Computed values

At the r2SCAN meta-GGA level, the (Ti$_{\mathrm{Zr}}$–N$_{\mathrm{O}}$) defect complex in monoclinic ZrO$_{2}$ (P2$_{1}$/c) (in its lowest form at each charge) (remark: the supercell may bias an open shell's anisotropy; not checked against measurements) shows a change in formation energy per unit tensile biaxial strain in the (001) plane for charge state +2 with the Fermi level at the valence band maximum of 111 meV/% and a first derivative of the defect formation energy with respect to tensile strain, [100] uniaxial stress, q = +2, Fermi level pinned at the top of the valence band of 48 meV/%.
At the LAK ΔSCF on r2SCAN geometries level, a Ti atom (bonded to 3 N at 2.00 to 2.18 Å, 3 O at 2.17 to 2.66 Å and 1 F at 2.41 Å; bonded to the added F; in the electrode's outer plane that the polarization points towards) at interstitial F (1.6 Å into the electrode from the electrode's outer plane that the polarization points towards) in a stack of orthorhombic Hf0.5Zr0.5O2 between TiN(111) electrodes with 5.6 more O per nm² (remark: atoms' shifts narrowly missed their lab check; one small model of the interface; the oxide has a head-to-head domain wall; includes a wider rearrangement of the stack; atoms move off their sites; the defect has rebonded away from its first site) shows a change in the same atom's Ti 2p binding energy on introducing the defect of 0.12 eV.
According to DD-PBE0 on HSE06 geometries, the Tc$_{\mathrm{Ge}}$ defect in rutile GeO$_{2}$ (P4$_{2}$/mnm) (charge 0, spin 3/2, about D2h symmetry, nucleus: Tc with 6 O at 1.97 to 1.98 Å, part of the defect and with the most spin) (remark: not checked against measurements) has a ⁹⁹Tc nuclear quadrupole coupling constant (NQCC), eQV_zz/h of -16.1 MHz.
At the PBEsol ΔSCF on r2SCAN geometries level, Sn on Ga's site next to a vacancy of As in zinc-blende GaAs (F-43m) (charge 0, atom: As with 3 Ga at 2.43 to 2.45 Å and 1 Sn at 2.68 Å, 2.7 Å from the defect) (remark: such values missed their lab check; one k-point can split like atoms by about 0.3 eV) shows an As 3d core-electron binding energy shift (ΔCEBE) relative to the pristine lattice of -0.16 eV.
According to PBE0-D3(BJ)/SMD//B3LYP-D4, the aqueous-phase hydrolysis of the Ti-O linkage by water in the TiF$_{3}$-OTi(OH)$_{3}$ cluster representing TiO$_{2}$ (3 further explicit waters, in pure water, hydrolysis) (remark: this method missed its lab check; includes the metal's uptake of water; the metal may hold too few waters; forms with a further bridge, which can be much lower, were left out) has a free energy of the pre-reaction complex with respect to the isolated reactants at 25 °C of -28.5 kJ/mol, a G(TS) − ΣG(isolated reactants) for Ti–O bond cleavage at 25 °C of 17.7 kJ/mol and a ΔG of the product complex vs. separated reactants (25 °C) of -1.4 kJ/mol.
At the DD-PBE0 on HSE06 geometries level, the Au$_{\mathrm{Si}}$ defect in 4H-SiC (P6$_{3}$mc) (4H polytype, charge -1, spin 1, on the hexagonal site of Si, about Cs symmetry, nucleus: Si with 4 C at 1.81 to 1.90 Å, 3.06 Å from the atom with the most spin, mean of 3 alike) (remark: the ground state is unsure) shows a net spin within the atom's Voronoi cell of 0.009 electrons.
According to LAK on r2SCAN geometries, a Zn atom (bonded to 4 O; 3.55 Å from the defect) at an O vacancy holding one H (charge -1; as H on metal; the missing O was bonded to 2 In and 2 Zn; nearest metals Zn at 1.5 Å, In at 1.7 Å, Zn at 2.1 Å, In at 2.5 Å and In at 3.5 Å) in amorphous InGaZnO_x (In/Ga/Zn molar ratio 2/1/3) (remark: such values missed their lab check; a learned potential made the glass; it may ionize in a larger cell; metals trap two of the electrons, and in HSE06 such forms are almost never as stable as charge +1) has a C_Q(⁶⁷Zn) of 26.9 MHz.
According to DD-r2SCAN + one-dimensional multiphonon theory with HSE06 coupling, interstitial O in HfO2 (Pca21) (net spin 1 μB at charge -1 and 0 μB at charge -2) (remark: one charge is never the lowest (negative U); from an extrapolated curve; near or past the s-wave limit, so it only shows fast capture; depends on where the coupling is taken; such values missed their lab check badly, and real capture can be far faster) has a direct nonradiative multiphonon hole capture cross section at T = 300 K, initial charge state -2 of 1.1e-14 cm².
At the RPBE//rev-vdW-DF2 level, SiCl$_{3}$CH$_{3}$(ads) → CH$_{3}$(ads) + SiCl$_{3}$(ads) on Mo$_{5}$Si$_{3}$(110) with Si termination (remark: a lower path, on which other bonds change too, may exist; only an estimate, as no saddle converged) shows a transition-state energy relative to the gas-phase reactant of 2.06 eV.
At the rev-vdW-DF2 level, a single W adatom on α-cristobalite SiO2(101) with 4.9 Si-H per nm² (unreacted with the surface) (remark: the same calculation in r2SCAN+rVV10 missed its lab check; rests on an intact structure that is metastable against reacting with the surface) shows a −E$_{ads}$, relative to the free atom (positive for stable adsorption) of 0.40 eV.
According to HISS, Se on the N site of a two-Si-coordinated N dangling bond near the Si$_{4}$O$_{5}$N$_{2}$/Si(001) interface (3.7 Å into the amorphous Si4O5N2 from interface 2) (remark: one site in one model; not checked against measurements) has a passivation reaction energy (negative if exothermic) exchanging atoms with trigonal Se and N2 molecules (Fermi level at mid-gap of Si) of -0.83 eV.
According to r2SCAN meta-GGA, a Zn atom (bonded to 3 O; to 4 O without the defect; 1.79 Å from the defect) at an O vacancy (charge 0; the missing O was bonded to 1 Ga and 2 Zn; nearest metals Ga at 1.5 Å, Zn at 1.6 Å, Zn at 1.8 Å, Zn at 2.9 Å and Zn at 3.8 Å) in a-Ga-Zn-O (cation ratio Ga:Zn = 1:1) (remark: such values missed their lab check; a learned potential made the glass) has a C_Q(⁶⁷Zn) of -24.1 MHz and an EFG asymmetry parameter η of 0.48.
According to DFT (PBEsol), the [11$\bar{2}$]-oriented open step edge on the (111) face of NiSi$_{2}$ (fluorite structure, unreconstructed, terrace ending in a whole Si-Ni-Si layer, one layer high, from the vicinal (597) surface with terraces 13.3 Å wide, second lowest-energy edge termination in PBEsol at midway chemical potentials, whose least coordinated atom is Si with 5 neighbours, with 1 more Si atom per period than the crystal and its terraces would have) (remark: such dipoles came out smaller than the few measured ones) has a dipole moment per step-edge period μ$_{step}$ (positive for a work function decrease) of -0.270 D.
At the harmonic transition-state theory on rev-vdW-DF2 level, the reaction Ni(acac)2* + H* → Ni(acac)* + Hacac* on Al-terminated NiAl(100) (Hacac: acetylacetone (enol), acac: acetylacetonate) (remark: this method missed its lab check on barriers; the path may rise further; an H atom lies under the surface at this top, so a lower path may exist; the barrier may be far too high, as the path may not begin at the reactant's lowest pose; only an estimate, as no saddle converged) shows a log10 k$_{fwd}$ (s⁻¹ per site, unit coverages) at 200 °C of -14.9, a log10 k$_{fwd}$ (s⁻¹ per site, unit coverages) at 300 °C of -9.9, a log10 k$_{fwd}$ (s⁻¹ per site, unit coverages) at 400 °C of -6.5 and a 300 °C reverse rate constant per site at unit coverages, log10(k/s⁻¹) of -8.6.
According to CCSD(T)//ωB97X-D3(BJ), the gas-phase ion-pair formation e⁻ + FeCp(NH2) → Fe(NH2)⁺ + Cp⁻ + e⁻ (remark: not checked against measurements) has a thermochemical threshold at 0 K of 9.30 eV.
At the optB88-vdW on rev-vdW-DF2 geometries level, an ordered monolayer of the thiol C7H8S (R-SH → RS* + H*, R = benzyl, H* on a surface anion) on bare rutile TiO2(110) (5.23 molecules per nm², 2 per cell) (remark: not checked against measurements; sensitive to the slab's thickness; not every molecule is bonded to the surface; protons moved, so the layer isn't quite the equation's product) shows a reaction energy per molecule relative to the uncoated surface and gas-phase molecules (negative = favorable) of -1.18 eV.
At the r2SCAN meta-GGA level, Ni impurity in the Σ17 (410)/[001] symmetrical tilt grain boundary of fcc Cu (one solute atom per 0.79 nm²) (remark: this method missed its lab check) shows a solute segregation energy to the lowest-energy site from a substitutional site in bulk Cu (negative if bound) of 0.00 eV.
At the DFT (PBEsol) level, the Nb vacancy on Si-terminated C40 NbSi2(10-12) (ideal cut, lowest-energy termination) (remark: the same calculation in r2SCAN missed its lab check on pure metals' adatoms; a lower path may exist; may depend on the cell's size; may include the magnetism of the slab's underside; this ideal face wouldn't be stable in equilibrium) shows a migration energy along [010] of 3.68 eV, an E$_{a}$ of diffusion ∥ [010], formation energy included, stoichiometric crystal at 300 °C of 5.07 eV, a migration energy barrier transverse to [010] of 3.57 eV and a diffusion activation energy normal to [010], including the defect formation energy, for the stoichiometric crystal at 300 °C of 4.96 eV.
At the TASK on r2SCAN geometries level, wurtzite-phase CdS (P6_3mc) with an Al concentration of 5.5×10²⁰ cm⁻³ (2.78% of the Cd sites) (periodic array of neutral dopants, at the undoped r2SCAN+rVV10 lattice, no spin-orbit coupling) (remark: the same calculation in HSE06 missed its lab check) shows an optical bandgap increase with E$_{F}$ raised rigidly in the undoped host bands to give the same electron count of 0.967 eV, a rigid-band electron optical effective mass of the undoped host at equal carrier density of 0.396 m_e and an unscreened plasma energy E$_{p}$ for an equal density of conduction electrons in the frozen band structure of the undoped crystal of 1.39 eV.
According to PBEsol ΔSCF on r2SCAN geometries, the (Y$_{\mathrm{Zr}}$–P$_{\mathrm{Si}}$) defect complex in ZrSiO$_{4}$ (I4$_{1}$/amd) (charge 0, atom: Y with 8 O at 2.22 to 2.44 Å, part of the defect) (remark: such values missed their lab check, which had only other elements) has an Y 3d binding energy minus that of yttrium substituting for zirconium in charge state -1 of 0.44 eV.
At the LAK on r2SCAN geometries level, a Ga atom (bonded to 4 O; 3.26 Å from the defect) at interstitial H (charge +1; as a hydroxyl; nearest metals Ga at 2.5 Å, Zn at 2.6 Å, Ga at 3.2 Å, Zn at 3.3 Å and Ga at 3.3 Å) in amorphous Ga-Zn oxide (Ga:Zn = 2:1) (remark: such values missed their lab check; a learned potential made the glass; includes a lasting rearrangement of the glass) shows a ⁷¹Ga C_Q of -15.6 MHz.
At the rev-vdW-DF2 level, CFO(ads) → CF(ads) + O(ads) on the Rh(100) surface shows a length of the breaking O-C bond in the transition state of 2.02 angstrom, an imaginary frequency of the transition state (magnitude, rigid slab) of 438 cm⁻¹, a net Bader charge of the adsorbate at the transition state of -0.78 e and a ZPVE correction to the forward barrier height of -0.04 eV.
According to r2SCAN meta-GGA, an O atom (bonded to 2 In and 1 Ga at 1.80 to 2.19 Å) in amorphous InGaZnO_x (In/Ga/Zn molar ratio 5/1/3) (defect-free, quenched sample 6) (remark: such values missed their lab check; a learned potential made the glass) has a NQCC C_Q for ¹⁷O of 6.01 MHz and an EFG asymmetry parameter η of 0.45.
According to PBEsol (partly with r2SCAN force constants) + T-matrix and Boltzmann transport, the Mn$_{\mathrm{Ga}}$ defect in GaSb-I (charge -1, 5 unpaired electrons, no free-carrier scattering, 1e20 defects/cm³) (remark: the same calculation in r2SCAN missed its lab check on dopants that give free carriers; the defect's scattering is probably a little low; leaves out scattering by the defect's spin or reorientation; the host's gap nearly or wholly closes in this functional) has a 200 K lattice thermal conductivity of 24.2 W/(m·K), a 400 K lattice thermal conductivity of 13.3 W/(m·K) and a 600 K lattice thermal conductivity of 8.90 W/(m·K).
According to rev-vdW-DF2, the surface reaction CH$_{2}$CHCHCO_ads → CH$_{2}$CCHCO_ads + H_ads on RuAl(110), Al/Ru termination (remark: not checked against measurements) has a reaction energy with each species adsorbed separately of -0.02 eV.
At the RPBE on r2SCAN geometries level, gallium diffusing by the vacancy mechanism in Ti$_{5}$Si$_{3}$ (P6$_{3}$/mcm) (on Ti's site, paired with a vacancy of Ti) (remark: the same calculation in r2SCAN missed its lab check; an upper bound) shows an activation energy of diffusion at a fixed vacancy concentration of 2.01 eV.
At the ωB97M-V/SMD//B3LYP-D4 with no outer waters level, the aqueous conversion of [Ce(C6H6NO6)(H2O)5] (distorted capped square antiprismatic, doublet, ligand bound by 1 amine N and 3 carboxyl O) to [Ce(C6H6NO6)(H2O)2] (trigonal prismatic, doublet, ligand bound by 1 amine N and 3 carboxyl O) (balanced by liquid water; ligand, in any protonation state: nitrilotriacetate) (remark: not checked against measurements) shows a standard Gibbs energy change at 25 °C of 10.3 kJ/mol.
According to r2SCAN meta-GGA, an O atom (bonded to 2 In and 1 Ga; 2.68 Å from the defect) at an O vacancy holding one H (charge +1; as H on metal; the missing O was bonded to 1 In and 2 Ga; nearest metals Ga at 1.7 Å, Ga at 2.1 Å, In at 2.5 Å, Ga at 3.0 Å and Zn at 3.6 Å) in amorphous InGaZnO_x (In/Ga/Zn molar ratio 3/2/1) (remark: not checked against measurements; a learned potential made the glass; without the cell's charged background, about 0.2 eV higher per unit of positive charge; with the core hole its sign may differ) has an initial-state O 1s core-level shift (CLS) from the mean O binding energy in the defect-free film of -0.21 eV and an initial-state contribution to the O 1s binding energy shift, referenced to the same atom with no defect present of -0.06 eV.
At the HSE06 on r2SCAN geometries level, the F-43m phase of GaSb with O-for-Sb substitution at 6.25% of the Sb positions (doping level 1.1×10²¹ cm⁻³) (periodic array of neutral dopants, at the undoped r2SCAN+rVV10 lattice, site symmetry 3m, no spin-orbit coupling) (remark: not checked against measurements; another form is close in energy, and other methods may prefer it; its carriers are neither clearly free nor bound) shows a calculated ⟨E⟩ − E$_{v}$ of the impurity band in the bandgap of 0.87 eV, a calculated onset of the in-gap impurity band (VBM set to zero) of 0.00 eV, a calculated in-gap impurity band top (VBM = 0) of 1.04 eV, an occupancy of the in-gap impurity band of 50 %, a degree of localisation on O of the impurity band in the gap of 5 % and a contribution of the atoms neighboring O to the in-gap impurity band of 31 %.
At the r2SCAN+rVV10 level, the band of the N-H stretch of weakly hydrogen-bonded NH bonded to two Si (the lower in wavenumber of 2 such; one mode per cell) at the reacting site before the step N-HfCl3* + NH3 → N-HfCl2(NH2)* + HCl (earlier: HfCl4 binds at N-H and loses Cl as HCl) on β-Si3N4(0001) with 6.0 NH2 and 6.0 NH per nm² (1.5 nm² cell) shows a mean length of the bonds involved in the stretch of 1.023 angstrom, a Cartesian harmonic force constant k coupling the two atoms along their bond of 37.6 eV/Å² and a H···N hydrogen-bond length of 2.26 angstrom.
According to rev-vdW-DF2, an ordered monolayer of the thiol C4H10S (R-SH → RS* + H*, R = butyl, H* on a surface anion) on clean (10$\bar{1}$0) facet of GaN (3.04 molecules per nm², 1 per cell) (remark: this kind of calculation missed its lab check; such changes were mostly too negative) has a Φ$_{coated}$ − Φ$_{uncoated}$ (step in E$_{vac}$ at zero band bending) of -0.29 eV.
According to HSE06 on r2SCAN+rVV10 geometries, polar orthorhombic ZrO$_{2}$ (space group Pca2_1) with 3.12% of the cations replaced by Sr and 3.12% by Mo (stress-free, one quasi-random Zr30SrMoO64 cell, uniform polarization reversal through the tetragonal structure) (remark: not checked against measurements) has an energy barrier for polarization reversal of 20.6 meV per formula unit.